Calculated properties

When the reaction C2H4(g) → C2H4* (addition to dangling bonds; one C atom bonds to the bare site) at a bare C atom on otherwise H-covered diamond(001)-2×1 (a neighbouring C bears H, 1.01 nm² cell) is calculated with r2SCAN+rVV10, the length of the new C-C bond in the product is 1.57 Å.